{"formula": "monoclinic HfO2", "sg": "P2_1/c, #14", "case": "titanium replacing hafnium adjacent to a nitrogen interstitial (Ti_{Hf}–N_{i}), net spin 0 μB at charge +3 and 1 μB at charge +2, in a metastable form at charge +2", "xc": "r2SCAN", "remark": "it has rearranged away from the named sites; such energies were too low in their lab check", "vertical emission energy for recombination of a conduction band electron with the defect in charge state +3 [eV]": 0.92, "vertical absorption energy for exciting an electron from the defect at charge +2 to the conduction band [eV]": 2.79}